Calculated properties

| Formula | Space group | Case | Theory | Result |
|---|---|---|---|---|
| V2RuNiSn2 | I-42d | - | PBEsol | bulk elastic modulus 158 GPa |
| CuAu-ordered AgInSe2 | P-4m2 | - | TASK | direction-averaged hole mass m_h (harmonic mean) 0.279 m_0 |
| CdPb3TeSSe2 | #38 | - | PBEsol | lowest zone-center optical phonon frequency (negative if imaginary) 30.44 cm-1 |
| BaCdPH | #186 | with the lattice vectors of BaCaPH | PBEsol | computed lowest direct band-gap energy E_dir 0.408 eV |